Q: What does r2SCAN give for the (100) surface of Tl8ZrTi7W8O40F8 (Cm) (remark: perhaps lowered by a distortion)?
A: The E$_{surf}$ is 0.8 J m-2.

Task: estimate the r2SCAN result for the (133) surface of Ti2Co7 (Fmmm).
Answer: E$_{surf}$ 2.4 J m-2

Q: What does r²SCAN+rVV10 give for a (201) slab of La$_{5}$Pb$_{2}$Sn$_{2}$ (Cmce)?
A: The E$_{surf}$ is 1.0 J m-2.

Q: What does r²SCAN+rVV10 give for the (12-30) surface of NaMo3Te3 (P63/m) (remark: perhaps lowered by a distortion)?
A: The E$_{surf}$ is 0.3 J m-2.

Q: What does r²SCAN+rVV10 give for a (102) slab of orthorhombic cesium molybdate?
A: The E$_{surf}$ is 0.3 J m-2.

Task: estimate the r²SCAN+rVV10 result for a (31$\bar{2}$) slab of Sc$_{4}$SbTe$_{4}$ (C2/m).
Answer: E$_{surf}$ 0.6 J m-2

Task: estimate the r²SCAN+rVV10 result for a (011) slab of kieserite (MgSO$_{4}$·H$_{2}$O).
Answer: E$_{surf}$ 0.7 J m-2

Task: estimate the r2SCAN result for a (11$\bar{2}$1) slab of Pd$_{2}$HfGa (P6$_{3}$/mmc).
Answer: E$_{surf}$ 1.8 J m-2

Q: What does r²SCAN+rVV10 give for a (201) slab of AsTeSe$_{4}$ (C2/m)?
A: The E$_{surf}$ is 0.3 J m-2.

Task: estimate the r²SCAN+rVV10 result for a (101) slab of MgAl$_{2}$Te$_{4}$ (I$\bar{4}$).
Answer: E$_{surf}$ 0.6 J m-2

Q: What does r2SCAN give for a (010) slab of monoclinic magnesium tungstate?
A: The E$_{surf}$ is 0.7 J m-2.

Q: What does r2SCAN give for a (11$\bar{2}$0) slab of CaLa$_{3}$AlS$_{7}$ (P6$_{3}$)?
A: The E$_{surf}$ is 0.7 J m-2.